First-principles data

Compound  Functional  Result
Br adsorbed on free-standing single-layer 2H-MoS2  r2SCAN+rVV10  equilibrium charge state at midgap 0.00 e
substitutional N2 on the Se site in a freestanding 2H-WSe2 monolayer  dielectric-dependent range-separated hybrid r2SCAN  equilibrium charge state at midgap 0.00 e; q_max (stable charge states) 1 e; minimum stable defect charge q_min -1 e
free-standing 2H-WS2 ML with Cr at one W site and an H atom adsorbed beside it  DFT-HSE06  equilibrium charge state at midgap 0.00 e; q_max (stable charge states) 1 e; minimum stable defect charge q_min -1 e
O interstitial inside the layer of free-standing monolayer 2H-MoSe2  rev-vdW-DF2  equilibrium charge state at midgap 0.00 e